wurtzite Al0.75Sc0.25N with Zn on 2.08% of the cation sites and Si on 2.08% of the cation sites, stress-free, one quasi-random Al34Sc12SiZnN48 cell
functional: r2SCAN+rVV10
remark: this method missed its lab check
electronic dielectric constant in the basal plane: 4.83
εzz^∞ (z ∥ c): 5.04

Au (gold) (#225), Au vacancy at the intrinsic stacking fault on (111), with respect to the same site in the bulk
functional: PBEsol on rescaled r2SCAN geometries (VASP)
remark: not checked against measurements
site energy at 1.2 Å from the fault center (hexagonal stacking): 0.077 eV
site energy ΔE in a cubic (ABC) stacking environment, 3.6 Å from the central plane of the planar defect: 0.041 eV
site energy ΔE in a cubic (ABC) stacking environment, 6.0 Å from the central plane of the planar defect: 0.018 eV